tetragonal ordered Ge0.5Si2.5N4 in I-4, +4.5% biaxial strain in the (100) plane | GFN1-xTB (tight binding) (remark: doubtful) | mh* (harmonic average over directions): 2.344 m_e
Bi2Te2Se in R3m, -0.8% uniaxial strain along [1-100] | PBE+D3(BJ) | ⟨ε⊥⟩: 0.268 %